Computed values

- beta-Si3N4, Si–Ti defect pair (Si_{N}–Ti_{Si}), ground-state structure at each charge state q: DFT-HSE06 (remark: the supercell may bias an open shell's anisotropy; a charge isn't stable at this strain; not checked against measurements) thermodynamic transition level ε(+1/0) relative to the valence band maximum under -2% biaxial strain in the (001) plane 1.963 eV